compound; space group; theory; result; experiment
zirconium tritelluride; P21/m; r²SCAN+rVV10; "density 6.67 g/cm³; energy above competing phases -16 meV/atom; cohesive energy 4.20 eV/atom; states at Fermi level 0.30 per eV per atom"; density 6970 kg/m³
MnClF; P21/c; r²SCAN+U; "density 3.52 g/cm³; energy above competing phases 35 meV/atom"; -
CdZr8Sc; P21/m; r2SCAN; "density 6.37 g/cm³; energy above competing phases 42 meV/atom; cohesive energy 5.08 eV/atom; states at Fermi level 0.74 per eV per atom"; -
Mn2CrSr2P3; P3m1; r2SCAN; "density 4.03 g/cm³; cohesive energy 3.82 eV/atom; states at Fermi level 0.24 per eV per atom"; -
TlCs2Br3; P-3m1; PBE; "density 5.00 g/cm³; energy above competing phases 57 meV/atom; cohesive energy 2.71 eV/atom"; -
calcium metaborate; Pbcn; r2SCAN; "density 2.71 g/cm³; energy above competing phases 22 meV/atom; cohesive energy 6.60 eV/atom"; density 2.715 g/cm³ (single crystal, X-ray density, X-ray diffraction)
OsTiP; Pnma; PBE; "density 10.59 g/cm³; energy above competing phases -48 meV/atom; cohesive energy 6.58 eV/atom; states at Fermi level 0.65 per eV per atom"; -
RbCuCoF7; Pm; r²SCAN+U; "density 4.18 g/cm³; energy above competing phases 11 meV/atom"; -
AlGaNi6; P4/mmm; r2SCAN; "density 8.45 g/cm³; energy above competing phases 0 meV/atom; cohesive energy 4.65 eV/atom; states at Fermi level 0.51 per eV per atom"; -
Lu4N2S3; Pnnm; r2SCAN; "density 7.99 g/cm³; energy above competing phases 82 meV/atom; cohesive energy 6.10 eV/atom"; -
mercury(II) bromide iodide; C2/m; r²SCAN+rVV10; "density 6.34 g/cm³; energy above competing phases 2 meV/atom; cohesive energy 1.66 eV/atom"; -
Chevrel-phase Mo3Te4; -; r2SCAN; "density 7.17 g/cm³; energy above competing phases -42 meV/atom; cohesive energy 4.01 eV/atom; states at Fermi level 0.312 per eV per atom"; -
CdYbBaSb2; Cmc21; r2SCAN; "density 6.73 g/cm³; energy above competing phases -27 meV/atom; cohesive energy 3.09 eV/atom; states at Fermi level 0.24 per eV per atom"; -
rubidium calcium fluoride; Pm-3m; r2SCAN; "density 3.44 g/cm³; energy above competing phases -16 meV/atom; cohesive energy 4.81 eV/atom"; density 3.429 g/cm³ (cubic perovskite, 298 K, X-ray density)
AlBeLi2; F-43m; PBE; "density 1.57 g/cm³; energy above competing phases 95 meV/atom; cohesive energy 2.63 eV/atom; states at Fermi level 0.25 per eV per atom"; -
cubic SrVO3; Pm-3m; r2SCAN; "density 5.47 g/cm³; cohesive energy 6.04 eV/atom; states at Fermi level 0.273 per eV per atom"; -
RuScMnO6; P312; r2SCAN; "density 5.11 g/cm³; energy above competing phases -4 meV/atom; cohesive energy 5.56 eV/atom"; -
V3SBr7; P3m1; r²SCAN+U+rVV10; "density 4.41 g/cm³; energy above competing phases 31 meV/atom"; -
CrAl3O6; R3; r²SCAN+U; "density 4.31 g/cm³; energy above competing phases 16 meV/atom"; -
Ag4Cs3C16Cl7; Pm; r²SCAN+rVV10; "density 3.93 g/cm³; energy above competing phases 47 meV/atom; cohesive energy 5.52 eV/atom; states at Fermi level 0.01 per eV per atom"; -
Co3Sc; Pm-3m; r2SCAN; "density 7.17 g/cm³; energy above competing phases 190 meV/atom; cohesive energy 4.57 eV/atom; states at Fermi level 0.63 per eV per atom"; -
LiGeI3; Cm; r²SCAN+D4; "density 4.00 g/cm³; energy above competing phases 66 meV/atom"; -
Au7Rb2As4; C2; PBE; "density 7.92 g/cm³; energy above competing phases -5 meV/atom; cohesive energy 2.89 eV/atom; states at Fermi level 0.07 per eV per atom"; -
La5Sb3; P63/mcm; PBE; "density 6.66 g/cm³; energy above competing phases -2 meV/atom; cohesive energy 4.66 eV/atom; states at Fermi level 1.24 per eV per atom"; -
MnTl2F6; P-3m1; r²SCAN+U; "density 6.83 g/cm³; energy above competing phases -10 meV/atom"; -
MgIr2; P63/mmc; r2SCAN; "density 14.00 g/cm³; energy above competing phases 16 meV/atom; cohesive energy 5.64 eV/atom; states at Fermi level 0.73 per eV per atom"; -
CrMnS2; C2/m; r²SCAN+rVV10; "density 4.23 g/cm³; energy above competing phases 46 meV/atom; cohesive energy 4.31 eV/atom"; -
Si6P3H11; P1; r2SCAN; "density 1.27 g/cm³; cohesive energy 3.22 eV/atom"; -
Pb7Tl2Cs6; P1; r2SCAN; "density 5.66 g/cm³; energy above competing phases 12 meV/atom; cohesive energy 2.19 eV/atom"; -
InZnLi3Ge2; R3m; r²SCAN+rVV10; "density 4.86 g/cm³; energy above competing phases 11 meV/atom; cohesive energy 2.81 eV/atom"; -
InBaSi; P3m1; PBE; "density 4.99 g/cm³; energy above competing phases 85 meV/atom; cohesive energy 3.28 eV/atom; states at Fermi level 0.52 per eV per atom"; -
Cu2CsF7; P2/c; r2SCAN; "density 4.61 g/cm³; energy above competing phases 12 meV/atom; cohesive energy 3.44 eV/atom"; -